DFT results

[DFT (r2SCAN)] Re2AlSi3 (P4mm): ρ = 10.11 g/cm^3, formation energy with respect to competing phases = 99 meV/atom, cohesive energy E_c = 5.80 eV atom⁻¹, density of states at the Fermi level = 0.27 per eV per atom
[r²SCAN+rVV10] Cd2ZnS3 (No. 36): ρ = 4.66 g/cm^3, formation energy with respect to competing phases = 3 meV/atom, cohesive energy E_c = 3.11 eV atom⁻¹
[r²SCAN+rVV10] Zn3TeS2 (No. 43): ρ = 4.88 g/cm^3, formation energy with respect to competing phases = 42 meV/atom, cohesive energy E_c = 3.07 eV atom⁻¹
[r²SCAN+U] K3Ni2O4 (No. 63): ρ = 3.45 g/cm^3, formation energy with respect to competing phases = -11 meV/atom
[DFT (r2SCAN)] ScTi3N4 (Cmmm): ρ = 5.14 g/cm^3, formation energy with respect to competing phases = 11 meV/atom, cohesive energy E_c = 6.65 eV atom⁻¹, density of states at the Fermi level = 0.38 per eV per atom
[r²SCAN+U] Fe7Si4O16 (No. 14): ρ = 4.25 g/cm^3, formation energy with respect to competing phases = 19 meV/atom
[DFT (r2SCAN)] CsCu2TaSe4 (Ama2): ρ = 5.55 g/cm^3, formation energy with respect to competing phases = -19 meV/atom, cohesive energy E_c = 4.23 eV atom⁻¹
[r²SCAN+rVV10] Bi2NiMnO6 (No. 14): ρ = 9.17 g/cm^3, formation energy with respect to competing phases = 9 meV/atom, cohesive energy E_c = 4.62 eV atom⁻¹
[r²SCAN+rVV10] TmTaO4 (P2/c): ρ = 9.79 g/cm^3, formation energy with respect to competing phases = -75 meV/atom
[DFT (r2SCAN)] AgCrF6 (P-1): ρ = 4.41 g/cm^3, formation energy with respect to competing phases = -33 meV/atom, cohesive energy E_c = 3.67 eV atom⁻¹
[hybrid DFT (HSE06)] PbNd3O6 (No. 148): ρ = 7.17 g/cm^3, formation energy with respect to competing phases = 40 meV/atom
[DFT (r2SCAN)] laurionite-type Ba(OH)I: ρ = 4.59 g/cm^3, formation energy with respect to competing phases = -73 meV/atom, cohesive energy E_c = 4.19 eV atom⁻¹
[DFT (r2SCAN)] Ti2Ge (No. 189): ρ = 5.74 g/cm^3, formation energy with respect to competing phases = -4 meV/atom, cohesive energy E_c = 5.09 eV atom⁻¹, density of states at the Fermi level = 0.54 per eV per atom
[DFT (r2SCAN)] Hf5BN4 (Cmcm): ρ = 13.47 g/cm^3, formation energy with respect to competing phases = 51 meV/atom, cohesive energy E_c = 7.44 eV atom⁻¹, density of states at the Fermi level = 0.29 per eV per atom
[DFT-PBEsol] Li2SrAg2 (No. 123): ρ = 4.69 g/cm^3, formation energy with respect to competing phases = 21 meV/atom, density of states at the Fermi level = 0.42 per eV per atom
[DFT (r2SCAN)] CuCdAlTe3 (No. 9): ρ = 5.44 g/cm^3, formation energy with respect to competing phases = 14 meV/atom, cohesive energy E_c = 3.02 eV atom⁻¹
[DFT (r2SCAN)] Th2Tl (I4/mcm): ρ = 11.84 g/cm^3, formation energy with respect to competing phases = 3 meV/atom, cohesive energy E_c = 4.82 eV atom⁻¹, density of states at the Fermi level = 0.84 per eV per atom
[r²SCAN+rVV10] ordered ZnSe0.25S0.75 (No. 160): ρ = 4.51 g/cm^3, formation energy with respect to competing phases = 9 meV/atom, cohesive energy E_c = 3.26 eV atom⁻¹
[r²SCAN+rVV10] ZrGe2O6 (No. 162): ρ = 5.89 g/cm^3, formation energy with respect to competing phases = 37 meV/atom, cohesive energy E_c = 5.95 eV atom⁻¹
[r²SCAN+rVV10] CdZnTe2 (R3m): ρ = 5.70 g/cm^3, formation energy with respect to competing phases = 21 meV/atom, cohesive energy E_c = 2.49 eV atom⁻¹
[r²SCAN+U] cubic spinel CaFe2O4: ρ = 4.20 g/cm^3, formation energy with respect to competing phases = 84 meV/atom [experiment: CaFe2O4 (Pnma): density = 4.68 g/cm³]
[DFT (r2SCAN)] Sc8RuAg2 (C2/m): ρ = 4.76 g/cm^3, formation energy with respect to competing phases = 23 meV/atom, cohesive energy E_c = 4.27 eV atom⁻¹, density of states at the Fermi level = 0.36 per eV per atom
[r²SCAN+rVV10] SrY2Se4 (No. 62): ρ = 5.01 g/cm^3, formation energy with respect to competing phases = -34 meV/atom, cohesive energy E_c = 5.34 eV atom⁻¹ [experiment: density = 5 g/cm³ (CaFe2O4 type, X-ray density)]
[DFT (r2SCAN)] Y4C2Cl5 (C2/m), no spin: ρ = 3.77 g/cm^3, cohesive energy E_c = 5.34 eV atom⁻¹, density of states at the Fermi level = 0.157 per eV per atom
[DFT (r2SCAN)] LaTaO4 (Cmc21): ρ = 7.76 g/cm^3, formation energy with respect to competing phases = -49 meV/atom, cohesive energy E_c = 7.39 eV atom⁻¹
[DFT (r2SCAN)] Y2NiAu (Amm2): ρ = 8.15 g/cm^3, formation energy with respect to competing phases = 26 meV/atom, cohesive energy E_c = 4.72 eV atom⁻¹, density of states at the Fermi level = 0.59 per eV per atom
[DFT (r2SCAN)] SmNiSi3 (No. 65): ρ = 5.82 g/cm^3, formation energy with respect to competing phases = -2 meV/atom, density of states at the Fermi level = 0.24 per eV per atom
[r²SCAN+U] Ag11V6O26 (No. 2): ρ = 5.32 g/cm^3, formation energy with respect to competing phases = 41 meV/atom
[r²SCAN+U] orthorhombic BiCrO3: ρ = 8.80 g/cm^3, formation energy with respect to competing phases = 20 meV/atom [experiment: BiCrO3 (perovskite, C2/c): density = 8.715 g/cm³ (from unit-cell volume)]
[DFT (r2SCAN)] TiVMoSe4 (Cm): ρ = 6.35 g/cm^3, formation energy with respect to competing phases = 42 meV/atom, cohesive energy E_c = 4.58 eV atom⁻¹
[DFT (r2SCAN)] orthorhombic Ca2Si: ρ = 2.18 g/cm^3, formation energy with respect to competing phases = -43 meV/atom, cohesive energy E_c = 3.49 eV atom⁻¹ [experiment: density = 2.12 g/cm³ (X-ray)]
[r²SCAN+rVV10] defect chalcopyrite HgIn2Te4: ρ = 6.35 g/cm^3, formation energy with respect to competing phases = -16 meV/atom, cohesive energy E_c = 2.67 eV atom⁻¹ [experiment: density = 6.3 g/cm³ (defect chalcopyrite, structure assignment uncertain)]